At the DFT-LDA level, Pb substituting for Cu in Cu2ZnGeTe4 (I-42m) (1 in 8) shows a calculated widest gap near the Fermi level of 0.231 eV and a calculated gap between filled and empty levels of 0.000 eV.
According to r2SCAN meta-GGA, Nb substituting for Al in ZnAl2O4 spinel (Fd-3m) (1 in 8) has a lattice constant a of 8.186 Å, a mean distance from the doped site to its 6 nearest neighbours of 2.121 Å and a change in volume per atom of 3.899 %.
According to MGGAC, the BaMnAs2O8(110) surface (C2/m, monoclinic) (8.9 Å film) (remark: not the ground state) has a largest spin moment on one atom of 2.532 μB.
At the r2SCAN meta-GGA level, the zirconium vanadium molybdenum silicide ZrV9Mo2Si4 (P1, triclinic) (far pair) (remark: doubtful: the cells may differ in a second way, such as a distortion that only some of them made, so their differences needn't come from the stated change) shows an interaction energy of the pair (negative for attraction) of -0.516 eV.
At the PBEsol+DMFT level, NiPt3Si4Ge4 (P4/mmm) shows a calculated band gap of 0.00 eV.
At the HSE06 hybrid DFT level, Mg4SnGeO8 (F-43m, cubic) shows a shear modulus (Hill average) of 86.84 GPa, a Young's modulus (Hill average) of 221.7 GPa, an energy of mixing from Mg2GeO4 and Mg2SnO4 in the Fd-3m structure of 12.02 meV/atom, a Poisson's ratio (Hill average) of 0.277, a longitudinal speed of sound in a polycrystal of 7.783 km/s and a transverse speed of sound in a polycrystal of 4.325 km/s.
According to r2SCAN meta-GGA, the Pd3Ni3Ge2Si(10-10) surface (P-62m, hexagonal) (10.7 Å film) has a surface energy of 1.57 J/m2.
At the r2SCAN+rVV10 level, a (010)-oriented surface of niobium tungsten ruthenium oxide Nb2WRuO8 (Cmmm, orthorhombic) (3.4 Å film) shows a surface energy of 1.39 J/m2.
According to r2SCAN meta-GGA, Bi substituting for Te (site 1 of 4) in Pd3SeSTe4 (Cm) (1 in 12) has a lattice constant a of 12.46 Å, a lattice constant b of 3.966 Å, a lattice constant c of 8.673 Å, a mean distance from the doped site to its 3 nearest neighbours of 2.766 Å and a change in volume per atom of 0.840 %.
At the r2SCAN meta-GGA level, MgPtAl (Pnma) shows a lattice constant a of 6.444 Å, a lattice constant b of 4.024 Å and a lattice constant c of 7.769 Å.
According to LAK, a neutral missing Y atom (VY) (site 2 of 2) in yttrium indium aluminum nitride Y2In3Al3N8 (P-4, tetragonal) (32-atom cell) has a net spin moment of the cell of 3 μB and a largest spin moment on one atom of 0.517 μB.
At the HSE06 hybrid DFT level, YScAsTe (Cm) shows a calculated band gap of 0.00 eV.
According to HISS, a sheet of Sb6SSe3Te5 (Cm, monoclinic) (2 layers) has a calculated smallest direct gap of 0.853 eV.
At the r2SCAN+D3(BJ)-ATM level, Te at the Cl position (TeCl) in YOCl (R-3m, rhombohedral) (1 in 8) shows a substitution energy of 3.95 eV.
According to r2SCAN meta-GGA, O at the C position (OC) in titanium tantalum carbide TiTaC2 (I4_1/amd, tetragonal) (1 in 16) has a substitution energy of -3.15 eV.
At the r2SCAN meta-GGA level, a neutral missing Ru atom (VRu) in yttrium ruthenium phosphide YRuP (P-62m, hexagonal) (27-atom cell) shows a mean outward shift of the defect site's first shell of neighbours of 0.000 Å and a largest shift of a host atom of 0.144 Å.
According to v2-sregTM, a sheet of iridium tin selenide IrSnSe4 (C2/m, monoclinic) (2 layers) has a work function of 5.87 eV.
According to PET-OMat-S (machine-learned potential), intermetallic Mg4Ru2AlIn (C2/m, monoclinic) has a transverse speed of sound in a polycrystal of 2.494 km/s and an elastic Debye temperature of 313.4 K.
At the DFT (PBEsol) level, a (111)-oriented surface of palladium phosphide Pd2P (Fm-3m, cubic) (9.8 Å film) shows a surface energy of 0.89 J/m2.
According to r2SCAN meta-GGA, the scandium vanadium oxide ScV3O6 (R3, rhombohedral) has a magnetic moment of 0.60 μB/atom.
According to SevenNet-l3i5+D3(BJ) (machine-learned potential), a neutral Sc self-interstitial (Sc(i)) in yttrium scandium nitride YScN2 (C2/m, monoclinic) (32-atom cell, from the pure elements) has a formation energy of 4.80 eV.
According to r2SCAN meta-GGA, SrHg2InBi (C2/m) has a lattice constant a of 12.80 Å, a lattice constant b of 5.158 Å, a lattice constant c of 10.20 Å, a density of 9.153 g/cm³, a mean distance to the nearest neighbour of 2.991 Å and a β of the conventional cell of 118.9 °.
At the DFT (PBEsol) level, the (100) surface of HgZnTe2 (Pmn21) (8.9 Å film) shows an electron affinity of 3.95 eV.
At the DFT (PBEsol) level, Mo substituting for Ru (8-fold site) in V4Ru3Co (P4/mmm) (1 in 12) shows a substitution energy of -0.38 eV.
At the r2SCAN meta-GGA level, the intermetallic Zr2Ni4InGa(10-10) surface (P-3m1, trigonal) (7.2 Å film) shows a surface energy of 2.23 J/m2.
According to r2SCAN meta-GGA, Ir substituting for Rh in CuRhSiS4 (Imma) (1 in 4) (remark: doubtful) has a substitution energy of 0.27 eV.
According to r2SCAN meta-GGA, Fe at the Ni position (FeNi) in yttrium nickel phosphide YNiP (P6_3/mmc, hexagonal) (1 in 12) has a lattice constant a of 3.869 Å, a lattice constant c of 15.68 Å, a mean distance from the doped site to its 3 nearest neighbours of 2.250 Å and a change in volume per atom of 0.548 %.
According to WC, SbGaS2Te (Cc, monoclinic) has a calculated widest gap near the Fermi level of 1.042 eV and a calculated gap between filled and empty levels of 1.042 eV.
At the r2SCAN meta-GGA level, a neutral interstitial C atom (C(i)) in Pd8Si2P (P-1, triclinic) (33-atom cell, from the pure elements) shows a formation energy of 2.70 eV.
At the HSE06 hybrid DFT level, the intermetallic WPt3Ni(001) surface (C2/c, monoclinic) (8.8 Å film) shows a work function of 5.39 eV.
At the DFT (PBEsol) level, the (100) surface of Ag4Cu (Cmcm) (4.0 Å film) shows a calculated band gap of 0.00 eV.
At the DFT-LDA level, the (100) surface of Ba2GaSnAs (P21/m) (22.6 Å film) (remark: doubtful: it includes the strain energy of another functional's geometry) shows a surface energy of 0.43 J/m2.